F3 In1 Mn1 (space group No. 40) | r²SCAN+U | spacing between the uppermost valence band and the next one of like spin: 0.02 eV
Cs2CuNbS4 (space group Fddd) | r²SCAN+rVV10 | average electron effective mass: 1.80 m_e
Ir1 Mg8 Rh2 (space group No. 12) | DFT (r2SCAN) | C46: 16.1 GPa
CaTe2O5 (space group Pbcn) | DFT (r2SCAN) | effective electron mass in the c direction: 0.71 m_e | effective electron mass in the b direction: 1.1 m_e | effective electron mass in the a direction: 1.8 m_e